Computed values

Task: estimate the PBEsol on HSE06 geometries result for Ga on Al's site next to a vacancy of Al in α-Al2O3 (R-3c) (charge -1, spin 1, about C1 symmetry, nucleus: Al with 6 O at 1.83 to 1.96 Å, 8.25 Å from the atom with the most spin) (remark: the isotropic part lacks core polarization).
Answer: ²⁷Al isotropic hyperfine coupling constant -9.69 MHz and ²⁷Al dipolar hyperfine coupling b (A∥ = a_iso + 2b) 0.47 MHz

Q: What does r²SCAN on HSE06 geometries give for Hf incorporated on the Al sublattice adjacent to a H interstitial in AlN (charge +1, spin 1/2, about Cs symmetry, nucleus: Al with 4 N at 1.88 to 1.90 Å, 3.63 Å from the atom with the most spin) (remark: this charge is never the stable one; the isotropic part lacks core polarization)?
A: The ²⁷Al isotropic hyperfine coupling constant is 8.81 MHz and the ²⁷Al dipolar hyperfine coupling b (A∥ = a_iso + 2b) is 0.85 MHz.